{"compound": "Al2Sn2O7", "space_group": "No. 15", "method": "r²SCAN+rVV10", "theoretical density [g/cc]": 4.77, "E_hull (compound itself excluded from the hull) [meV/atom]": 182, "energy of cohesion [eV/atom]": 5.54}
{"compound": "Ag2CdSnSe2S2", "space_group": "C2", "method": "DFT (r2SCAN)", "theoretical density [g/cc]": 5.29, "E_hull (compound itself excluded from the hull) [meV/atom]": -1, "energy of cohesion [eV/atom]": 3.07}
{"compound": "BiIn2S4", "space_group": "Imma", "method": "r²SCAN+rVV10", "theoretical density [g/cc]": 5.25, "E_hull (compound itself excluded from the hull) [meV/atom]": 119, "energy of cohesion [eV/atom]": 3.40, "density of states at the Fermi energy [per eV per atom]": 0.25}
{"compound": "YMnGaO5", "space_group": "Pbam", "method": "DFT (r2SCAN)", "theoretical density [g/cc]": 5.60, "E_hull (compound itself excluded from the hull) [meV/atom]": -31, "energy of cohesion [eV/atom]": 5.76}